DFT results

formula; space group; system; theory; remark; result
the reaction Ru(Cp)* + O* → Ru(cyclo[CCHCHCHCH])* + OH* on Ru(10-15); -; -; rev-vdW-DF2; the barrier may be far too high, as the path may not begin at the reactant's lowest pose; "C-H distance in the transition state (breaking bond) 1.42 Å; H-O distance in the transition state (forming bond) 1.20 Å; magnitude of the transition state's imaginary frequency (rigid slab) 1375 cm-1; net Bader charge on the adsorbate in the transition state -0.73 e; zero-point correction to the forward barrier -0.12 eV"
bare Rh(111); -; "S atom (in OS; bonded to O, and to 3 Rh of the surface) of reacted SOCl2 (split into OS (on Rh) and 2 × Cl (on Rh)), coverage 1.01 per nm²"; RPBE ΔSCF on r²SCAN+rVV10 geometries; other products may be lower; core-level S 2p3/2 binding energy (from the Fermi level, calibrated to one measured line) 163.93 eV
AlN, layered hexagonal, buckling suppressed by constraint, cation-site dopants Ca (4.17%) and Si (4.17%); -; relaxed lattice parameters and positions (zero stress), one Al₄₄Ca₂Si₂N₄₈ SQS, no configurational averaging; r²SCAN+rVV10; -; "volume per cation site 19.78 Å³; c/a ratio 1.258"
gaseous SnCl2(OMe); -; name: dichloro(methoxo)tin; B2GP-PLYP-D3(BJ)//ωB97X-D3(BJ); not checked against measurements; "vertical ionization energy 9.14 eV; adiabatic ionization energy 8.29 eV; vertical electron affinity 2.99 eV; adiabatic electron affinity 3.84 eV; anion vertical detachment energy 4.42 eV"
isolated neutral Ne–Cl diatomic system; -; lowest-lying state found, measured from the free-atom dissociation limit; scalar-relativistic Hartree-Fock; not checked against measurements; "interaction energy (0.125 Å apart) 8782.7 eV; interaction energy (0.15 Å apart) 6478.1 eV; interaction energy (0.2 Å apart) 3819.5 eV; interaction energy (0.25 Å apart) 2403.3 eV; interaction energy (0.3 Å apart) 1597.8 eV; interaction energy (0.35 Å apart) 1119.6 eV"
*PF₂ → *PF + *F on RuAl(100) (Al-terminated); -; -; rev-vdW-DF2; "this method missed its lab check; further bonds break past the saddle"; activation barrier from the adsorbed reactant 0.16 eV
amorphous multicomponent oxide with In, Ga and Zn cations in a mole ratio of 10:1:1; -; "In atom (bonded to 6 O; 2.81 Å from the defect) at interstitial H (charge +1; as a hydroxyl; nearest metals In at 2.6 Å, In at 2.7 Å, In at 2.8 Å, Ga at 3.0 Å and In at 3.2 Å)"; r2SCAN meta-GGA; "such values missed their lab check, which had only other elements; a learned potential made the glass"; "quadrupole coupling C_Q of ¹¹⁵In -133 MHz; field-gradient asymmetry η 0.56"
free-electron attachment to gas-phase Ru(NH₂) producing the atomic ruthenium anion and neutral NH₂; -; -; PBE0-D3(BJ)//ωB97X-D3(BJ); "not checked against measurements; an atom's spin-orbit lowering may be too small"; thermochemical threshold energy at 0 K 1.85 eV
Ni; Fm-3m; interstitial N, ferromagnetic, most stable site, N next to 6 Ni; RPBE; -; "Bader charge of N -1.04 e; Bader volume of N 7.3 Å³; magnetic moment of N 0.02 μB; change in total magnetic moment from the perfect crystal -2.7 μB"
alpha-Si₃N₄; P31c; Ta on the Si site, Wyckoff 6c, CN = 4 (N), d_avg = 1.74 Å; r2SCAN meta-GGA; the spin is unsure; "unpaired electrons (charge +1) 0.0; unpaired electrons (charge 0) 1; unpaired electrons (charge -1) 2; unpaired electrons (charge -3) 0.0; unpaired electrons (charge -4) 1; local moment on the Ta atom (charge 0, in its PAW sphere) 0.64 μB"
NiSi; Pnma; MnP-type, b < a < c, uniaxial compression along [001], all other stress components relaxed; r2SCAN meta-GGA; -; Young's modulus (at small strain) 152 GPa
In-Zn-O in the amorphous phase (In:Zn at. ratio 1:1); -; "In atom (bonded to 5 O; to 6 O without the defect; 3.88 Å from the defect) at an O vacancy (charge +2; the missing O was bonded to 4 In; nearest metals In at 1.8 Å, In at 2.3 Å, In at 2.7 Å, In at 2.7 Å and In at 3.4 Å)"; r2SCAN meta-GGA; "not checked against measurements; a learned potential made the glass; the structure isn't a minimum in HSE06; includes a lasting rearrangement of the glass; without the cell's charged background, about 0.2 eV higher per unit of positive charge; with the core hole its sign may differ"; "initial-state In 1s binding-energy shift (relative to its element's mean in the defect-free film) 0.37 eV; initial-state In 1s binding-energy shift (relative to the same atom without the defect) 0.02 eV"